CuAl5(101) surface (P4/mmm), 13.6 Å film / HSE06 / calculated E_g 0.00 eV
Ba3ZnN2O (P4/mmm), (110) surface, 5.7 Å film / HISS / calculated E_g 1.64 eV
HCdOF, (010) film, about 11 Å thick (on the ordered crystal's own axes) / PBEsol+D3(BJ) / calculated E_g 2.08 eV
Pt2AuZn (P4/mmm) / HSE03+SOC / calculated E_g 0.00 eV